Computed values

* GaAs (F-43m) with Te on 6.25% of the As sites (1.4×10²¹ cm⁻³), periodic array of neutral dopants, at the undoped r2SCAN lattice, no spin-orbit coupling: LAK on r2SCAN geometries (remark: the same calculation in HSE06 missed its lab check; the sampled k-points may miss some valleys) Fermi level with the valence band maximum set to zero 2.104 eV, doping-induced increase in optical bandgap 0.757 eV, electron effective mass from the plasma frequency 0.250 m_0, Drude plasma frequency 2.75 eV
* rearranged form of bare C54-TiSi2(001), after adsorbing 23.0 H per nm², lateral cell area of 1.57 nm²: r2SCAN+rVV10 (remark: a rebuilt layer, which a real surface needn't reach; from a provisional projection) mean ICOHP of the intact back bonds to Si, Ti before the modification (surface Si bonded to 3 H of the added atoms) -2.52 eV, mean ICOHP of the intact back bonds to Si, Ti after the modification (surface Si bonded to 3 H of the added atoms) -1.64 eV
* a free-standing (100) film of 8 cation layers cut from α-PbO2-type (Pbcn) TiO2, indexed on a 4.5 × 5.5 × 4.9 Å cell, bare: one-shot HSE06 on r2SCAN+rVV10 orbitals and geometries (remark: not checked against measurements) surface formation energy (mean of both faces) 1.28 J/m^2
* 3C-SiC (F-43m) containing 1.8×10²¹ cm⁻³ of substitutional Al_Si (3.7% of the Si sublattice), without spin-orbit coupling, periodic arrangement of neutral dopant atoms, undoped bulk r2SCAN cell dimensions: HSE06 on r2SCAN geometries (remark: not checked against measurements) doped-to-undoped band velocity ratio at the Fermi surface, corrected for supercell band folding 0.93, band-unfolding weight on the Fermi surface 85 %, fraction of the band's weight on aluminum at the Fermi surface 3.6 %, contribution of the replaced host atom to the band at the Fermi surface before doping 1.0 %
* polar orthorhombic (Pca21) HfO2 with Si on 6.25% of the cation sites, (111) film under +1% biaxial strain, one quasirandom Hf30Si2O64 supercell, lowest of the unconstrained polarization-reversal paths found, 32 f.u. reversed: HSE06 on r2SCAN+rVV10 geometries (remark: the saddle is unconfirmed) calculated E_gap (at the transition state) 6.19 eV
* gaseous CH2CHCHCCCH2, 10 Pa in 100 Pa of N2: unimolecular rate theory on r2SCAN-D4//PBE0-D3(BJ) (remark: the same calculation in ωB97M-V missed its lab check on main-group rates; faster routes may be missing) log10(k_max / s⁻¹) for total one-step unimolecular decomposition at 100 °C, with k_max an upper bound -30.9, log10(k_max / s⁻¹) for total one-step unimolecular decomposition at 200 °C, with k_max an upper bound -20.7, log10(k_max / s⁻¹) for total one-step unimolecular decomposition at 300 °C, with k_max an upper bound -14.1, log10(k_max / s⁻¹) for total one-step unimolecular decomposition at 400 °C, with k_max an upper bound -9.4, T(k_tot,upper = 0.01 s⁻¹) for one-step unimolecular decomposition 650 °C
* CdS (cadmium sulfide) [F-43m, No. 216], hexagonal stacking inclusion, four layers thick, on (111), both boundaries taken together, periodic images 54 Å apart: HSE06 on r2SCAN geometries (remark: not checked against measurements; a shift away from the gap comes only from the repetition) calculated narrowing of the energy gap E_g 0.008 eV, VBM shift relative to the perfect crystal 0.021 eV, conduction band minimum relative to that of the pristine bulk 0.014 eV
* amorphous phase of In-Ga-Zn-O with 3:1:1 cation stoichiometry, O atom (bonded to 2 In, 1 Ga and 1 Zn; 3.13 Å from the defect) at an O vacancy holding one H (charge +1; as H on metal; the missing O was bonded to 2 In and 1 Zn; nearest metals In at 1.8 Å, Zn at 1.9 Å, In at 2.1 Å, In at 3.3 Å and Zn at 3.4 Å): r²SCAN (remark: such values missed their lab check; a learned potential made the glass; includes a lasting rearrangement of the glass) oxygen-17 quadrupolar coupling C_Q -2.40 MHz, η_Q 0.27
* a 6-atom Ir cluster on TiN(111), with a full layer of O in the places of the next N, and H on one O in three, lowest form found, unreacted with the surface: GGA-PBEsol (remark: the same calculation in r2SCAN+rVV10 missed its lab check; a larger cell may hold a lower, longer shape; rests on an intact structure that is metastable against reacting with the surface; an idealized termination) energy per atom relative to the bulk metal 3.06 eV, mean adsorption energy per atom relative to free atoms (positive = exothermic) 5.31 eV, ΔE of fission into supported clusters of size 4 and 2 5.09 eV, ΔE of fission into supported clusters of size 3 and 3 6.01 eV
* amorphous InGaZnO4, In atom (bonded to 4 O; to 5 O without the defect; 2.74 Å from the defect) at an O vacancy (charge 0; the missing O was bonded to 2 In, 1 Ga and 1 Zn; nearest metals In at 1.8 Å, Zn at 1.9 Å, Ga at 2.2 Å, In at 2.7 Å and Zn at 3.2 Å): HSE06 on r2SCAN geometries (remark: such values missed their lab check, which had only other elements; a learned potential made the glass; the sign means little, as η is near 1) ¹¹⁵In C_Q 274 MHz
* Sc_ad on free-standing ML 2H-WS2: r2SCAN+rVV10 with spin–orbit coupling (remark: such values missed their lab check) transition level ε(+1/+2) measured from the VBM -0.16 eV, transition level ε(+1/+2) measured down from the CBM 1.87 eV, defect level ε(+2/+1) with respect to the vacuum level -5.88 eV, transition level ε(0/+1) measured from the VBM 1.12 eV, donor ionization energy (0/+1) 0.59 eV, defect level ε(+1/0) with respect to the vacuum level -4.60 eV
* [Au(C3H3O4)(OH)(H2O)2]⁺(aq), square planar, singlet, ligand bound by 1 carboxyl O, protonated at carboxyl O; ligand, in any protonation state: malonate: B3LYP-D4/C-PCM with no outer waters Au–O(carboxyl) bond length 1.974 Å, Au–O(hydroxo) bond length 1.947 Å, shortest Au–O(water) distance 2.062 Å, maximum Au–O(water) bond length 2.077 Å